Compound, Space group, Functional, Remark, ΔE_mix vs. Cmc21 Bi2GeO5 and Cmc21 Sb2GeO5 [meV atom⁻¹]
BiSb3Ge2O10, "P1, triclinic", MACE-MPA-0 (machine-learned potential), doubtful: the cell and its end members may not have kept one structure, -6.429